| Compound | Case | Theory | Remark | Spin density integrated over the atom's Voronoi cell [electrons] |
|---|---|---|---|---|
| elemental silicon | niobium interstitial defect, charge 0, spin 1/2, about C3v symmetry, nucleus: Si with 4 Si at 2.35 to 2.48 Å and 1 Nb at 2.74 Å, 2.74 Å from the atom with the most spin, mean of 3 alike | r2SCAN on HSE06 geometries | sensitive to the k-mesh | 0.073 |